DFT (r2SCAN) gives SrPt2Al in R-3m a hyperbolic spectral bandwidth Δ(ħω) of 0.00 eV and an interband ε2 averaged over 800–2500 nm of 38. DFT (r2SCAN) predicts that La2PtCuSn4 in Amm2 has a hyperbolic spectral bandwidth Δ(ħω) of 0.00 eV and an interband ε2 averaged over 800–2500 nm of 36. DFT (r2SCAN) gives TiIrAuZn in P4mm a hyperbolic spectral bandwidth Δ(ħω) of 0.00 eV and an interband ε2 averaged over 800–2500 nm of 37. DFT (r2SCAN) predicts that Sc2HfCu3 in Cmmm has a hyperbolic spectral bandwidth Δ(ħω) of 0.00 eV and an interband ε2 averaged over 800–2500 nm of 28. DFT (r2SCAN) gives Ca2Au3Sn2 in R-3m a hyperbolic spectral bandwidth Δ(ħω) of 0.00 eV and an interband ε2 averaged over 800–2500 nm of 35. DFT (r2SCAN) predicts that Pt2GaSb in P-6m2 has a hyperbolic spectral bandwidth Δ(ħω) of 0.00 eV and an interband ε2 averaged over 800–2500 nm of 18. DFT (r2SCAN) predicts that V2W3Mo in C2/m has a hyperbolic spectral bandwidth Δ(ħω) of 0.00 eV and an interband ε2 averaged over 800–2500 nm of 40. DFT (r2SCAN) gives La3Os in Pnma a hyperbolic spectral bandwidth Δ(ħω) of 0.00 eV and an interband ε2 averaged over 800–2500 nm of 47. DFT (r2SCAN) predicts that Mg4In2Sn3 in P-1 has a hyperbolic spectral bandwidth Δ(ħω) of 0.00 eV and an interband ε2 averaged over 800–2500 nm of 82. DFT (r2SCAN) gives TaNb2O6 in P42/mnm a hyperbolic spectral bandwidth Δ(ħω) of 0.34 eV and an interband ε2 averaged over 800–2500 nm of 7.1. DFT (r2SCAN) predicts that RhIrZn6 in Pmm2 has a hyperbolic spectral bandwidth Δ(ħω) of 0.00 eV and an interband ε2 averaged over 800–2500 nm of 34. DFT (r2SCAN) gives Ba2Ni4Ga3Si in P-4m2 a hyperbolic spectral bandwidth Δ(ħω) of 0.00 eV and an interband ε2 averaged over 800–2500 nm of 29.